First-principles data

r2SCAN predicts that Zn₂AlAsSe₂ in C222, No. 21 has a density of 4.74 g/cm³, an energy above competing phases of 26 meV/atom and a cohesive energy of 3.16 eV/atom.
r2SCAN+rVV10 predicts that Ir₈As₈Te₃Se₅ in R3, No. 146 has a shear modulus of 107 GPa and a Young's modulus of 265 GPa.
r2SCAN+rVV10 gives MoTe₂O₇ in P2₁/c, No. 14 a shear modulus of 26 GPa and a Young's modulus of 64 GPa.
r2SCAN gives CdAl₃PbAs₅ in P1, No. 1 a formation energy of -0.4 eV/atom.